Computed values

An added W atom in W5Si3 in I4/mcm (having taken the site of one Si, which it pushed off) was studied in PBEsol + dilute-defect thermodynamics (remark: not checked against measurements; may not be converged with the cell's size), where its low-T effective defect formation energy, E_f^eff, for the on-stoichiometry crystal equals 5.43 eV.
Within PBEsol + dilute-defect thermodynamics, an added Ca atom in Al2Ca in Fd-3m (having taken the site of one Al, which it pushed off) (remark: not checked against measurements) is found to have a low-T effective defect formation energy, E_f^eff, for the on-stoichiometry crystal of 4.08 eV.